First-principles data

Q: What does r2SCAN+U+rVV10 fit to orders give for Cl5 Co1 Cs2 [P4/mmm, No. 123]?
A: The width of the magnon spectrum from mapping the energies of magnetic orders onto a spin model is 53 meV, the Curie-Weiss temperature from energy mapping is -205 K and the spin-wave velocity v_sw from exchange constants fitted to different magnetic orders is 40.1 km/s.

Task: estimate the r2SCAN fit to orders result for LuVO3 [Pnma].
Answer: width of the magnon spectrum from mapping the energies of magnetic orders onto a spin model 62 meV, Curie-Weiss temperature from energy mapping 133 K and spin-wave stiffness D from energy mapping 87 meV Å²
When LuVO3 (Pnma) is measured, the Curie-Weiss temperature is -250 K.

Task: estimate the r2SCAN+U+rVV10 fit to orders result for Br7 Te1 V3 [P1, No. 1].
Answer: width of the magnon spectrum from mapping the energies of magnetic orders onto a spin model 78 meV and Curie-Weiss temperature from energy mapping 172 K

Task: estimate the r2SCAN+U fit to orders result for O4 Ti1 V1 [C2221, No. 20].
Answer: width of the magnon spectrum from mapping the energies of magnetic orders onto a spin model 81 meV, Curie-Weiss temperature from energy mapping 81 K and spin-wave stiffness D from energy mapping 76 meV Å²

Q: What does r2SCAN+U fit to orders give for KPdCrF6 [P4/nmm]?
A: The width of the magnon spectrum from mapping the energies of magnetic orders onto a spin model is 67 meV, the Curie-Weiss temperature from energy mapping is 131 K and the spin-wave stiffness D from energy mapping is 74 meV Å².